Simulation summary

(2×2) phase of fcc-site O on Ir(111) at 1/4 ML coverage, surface Ir atom (bonded to H, O and 9 Ir, and to B of the adsorbate; 1.0 Å below the adsorbate-free surface's top heavy atom; one of 2 alike) beside intact adsorbed BH3, coverage 0.98 per nm²
functional: r²SCAN+rVV10
remark: at best metastable, as a reacted form is lower
Ir-H bond distance: 1.68 Å
Ir-O bond distance: 2.06 Å
minimum Ir–Ir bond length: 2.64 Å
longest Ir–Ir bond length: 2.87 Å
length of the Ir-B bond to the adsorbed species: 2.24 Å